Calculated properties

We ran r2SCAN+rVV10 on La2YSb3 in C2/m and found that its 5p orbital population per Sb atom (occupied states) is 3.8 and its band center ε_5p − EF of occupied Sb states is -1.82 eV.
When BaNiGa in P2_1/c, #14 is calculated with r2SCAN, the 5p orbital population per Ba atom (occupied states) is 5.9, the band center ε_5p − EF of occupied Ba states is -13.86 eV, the 3d orbital population per Ni atom (occupied states) is 9.0, the band center ε_3d − EF of occupied Ni states is -1.71 eV, the 4s orbital population per Ga atom (occupied states) is 1.5 and the band center ε_4s − EF of occupied Ga states is -6.21 eV.
We ran r2SCAN+U on YMnCrO6 in P-31c, #163 and found that its 2p orbital population per O atom (occupied states) is 4.8 and its centre of gravity of the occupied O 2p states with respect to the top of the valence band is -3.07 eV.
We ran r2SCAN+rVV10 on SrCaSn2P2 in P4mm and found that its 5s orbital population per Sn atom (occupied states) is 1.5, its band center ε_5s − EF of occupied Sn states is -7.39 eV, its 5p orbital population per Sn atom (occupied states) is 2.5, its 3p orbital population per P atom (occupied states) is 4.5 and its band center ε_3p − EF of occupied P states is -2.13 eV.
We ran r2SCAN on CaAl2O(BO3)2 in R32, #155 and found that its 3p orbital population per Al atom (occupied states) is 0.7, its centre of gravity of the occupied Al 3p states with respect to the top of the valence band is -3.34 eV, its 2p orbital population per B atom (occupied states) is 1.0, its centre of gravity of the occupied B 2p states with respect to the top of the valence band is -4.59 eV, its 2p orbital population per O atom (occupied states) is 5.1 and its centre of gravity of the occupied O 2p states with respect to the top of the valence band is -2.67 eV.
When C2H2BrN3Zn in P21/c is calculated with r2SCAN+rVV10, the 1s orbital population per H atom (occupied states) is 0.7, the centre of gravity of the occupied H 1s states with respect to the top of the valence band is -6.67 eV, the 4p orbital population per Br atom (occupied states) is 5.7 and the centre of gravity of the occupied Br 4p states with respect to the top of the valence band is -0.51 eV.
We ran r2SCAN+U on Zn2Mn(PO4)2 in P21/c and found that its 3d orbital population per Zn atom (occupied states) is 9.9, its centre of gravity of the occupied Zn 3d states with respect to the top of the valence band is -5.28 eV, its 3d orbital population per Mn atom (occupied states) is 5.2, its centre of gravity of the occupied Mn 3d states with respect to the top of the valence band is -2.00 eV, its 3p orbital population per P atom (occupied states) is 1.0 and its centre of gravity of the occupied P 3p states with respect to the top of the valence band is -6.34 eV.
When C13H13N3O6 in P-1 is calculated with r2SCAN+rVV10, the 2p orbital population per N atom (occupied states) is 2.5 and the centre of gravity of the occupied N 2p states with respect to the top of the valence band is -6.69 eV.
We ran r2SCAN on Ge3Sb4O12 in I-43d, #220 and found that its 4s orbital population per Ge atom (occupied states) is 0.5, its centre of gravity of the occupied Ge 4s states with respect to the top of the valence band is -7.99 eV, its 4p orbital population per Ge atom (occupied states) is 1.0, its centre of gravity of the occupied Ge 4p states with respect to the top of the valence band is -4.63 eV, its 5s orbital population per Sb atom (occupied states) is 1.6 and its centre of gravity of the occupied Sb 5s states with respect to the top of the valence band is -5.55 eV.
We ran r2SCAN+rVV10 on Rb2HoYSe4 in P2/m, #10 and found that its 4p orbital population per Rb atom (occupied states) is 6.0, its centre of gravity of the occupied Rb 4p states with respect to the top of the valence band is -10.52 eV, its 5d orbital population per Ho atom (occupied states) is 1.8, its 4d orbital population per Y atom (occupied states) is 1.7, its 4p orbital population per Se atom (occupied states) is 4.9 and its centre of gravity of the occupied Se 4p states with respect to the top of the valence band is -1.55 eV.
We ran r2SCAN on La8NiGa2 in C2/m, #12 and found that its 4s orbital population per Ga atom (occupied states) is 1.2, its band center ε_4s − EF of occupied Ga states is -5.87 eV, its 4p orbital population per Ga atom (occupied states) is 2.1 and its band center ε_4p − EF of occupied Ga states is -1.40 eV.
We ran r2SCAN on Hf2SnB in P63/mmc and found that its 2p orbital population per B atom (occupied states) is 2.7 and its band center ε_2p − EF of occupied B states is -1.96 eV.